Computed values

[PBE+D3(BJ)] Sb6STe8 in P-1, neutral Te self-interstitial (Te(i)), 30-atom supercell, referenced to the pure elements: energy of formation = 2.22 eV